optB88-vdW//rev-vdW-DF2 predicts that COOH(ads) on Ru(0001) (1.9 CH3C5H4/nm² preadsorbed) (A = 1.59 nm²) (remark: the same calculation in rev-vdW-DF2 missed its lab check on clean surfaces) has a formation energy (gas-phase references: H$_{2}$O, CH$_{4}$, H$_{2}$) of 0.77 eV.